Ga6AlP2As5 [Cm], -1% uniaxial strain along [100] by DFT (PBE) => longest distance from Al to its first shell of neighbours 2.474 Å, mean transverse strain 0.293 %
SrCaZr₂O₆ [I4̄2m], ε_[001] = -2%, uniaxial by HSE06@PBE => theoretical band gap 5.8 eV
Li₅AgO₂S [P4/mmm], ε_[100] = -0.75%, uniaxial by DFT (PBE) => hole mass (harmonic mean over directions) 1.149 m_e
AgScF₄ [R3̄m] by DFT-LDA (remark: doubtful) => hole mass (harmonic mean over directions) 3.526 m_e
Zn₂SeO [P3m1] by MACE-MPA-0 (machine-learned potential) => volume 18 Å³ per atom
AlB₇N₈ [Imm2], at p = 3 GPa by PBE+D3(BJ) => volume 9 Å³ per atom
LuSi₂NbO₈ [I4̄m2], under biaxial strain of +2.4% in the (100) plane by r2SCAN meta-GGA => theoretical band gap 3.1 eV
Sr₂CoMoO₆ [Fm3̄m], at p = 4.5 GPa by DFT (PBE) => density of states within about 0.2 eV of the Fermi level 0.374 states/eV per atom
ordered Cd₀.₇₅Zn₀.₂₅Se [R3̄m] by WC (remark: doubtful: it includes the strain energy of another functional's geometry) => formation energy -0.5 eV per atom
tetragonal yttrium oxychloride [P4/nmm], under biaxial strain of -1.5% in the (001) plane by DFT (PBEsol) => energy relative to the unstrained cell 3.246 meV/atom, mean in-plane stress, positive in tension -2.077 GPa
molybdenum trioxide [Pm3̄m] by PET-OMAD-S (machine-learned potential) => bulk modulus 217 GPa
tantalum pentoxide [Cmmm] by DFT (PBEsol) (remark: without LO-TO splitting) => highest zone-center phonon frequency 849 cm⁻¹
Ta₃SnS₆ [P6₃/mcm], under biaxial strain of +1% in the (112̄0) plane by DFT (PBEsol) => theoretical band gap 0.0 eV
MgFeO₂ [R3̄m], +1.6% biaxial strain parallel to (0001), zero out-of-plane strain by DFT (PBEsol) => mean distance to the nearest neighbour 2.121 Å, shortest distance from Mg to its first shell of neighbours 2.104 Å, longest distance from Mg to its first shell of neighbours 2.104 Å
Sc₂GaN₃ [P4/mmm], fixed Sc₂AlN₃ cell by DFT (PBEsol) => elastic constant C44 163.2 GPa, Poisson's ratio (Hill average) 0.224, longitudinal speed of sound in a polycrystal 9.197 km/s, transverse speed of sound in a polycrystal 5.484 km/s, elastic Debye temperature 829.5 K
ordered Mg₀.₂₅Zn₀.₇₅O [P3m1], ε_[0001] = +2%, uniaxial by DFT (PBEsol) => volume 12 Å³ per atom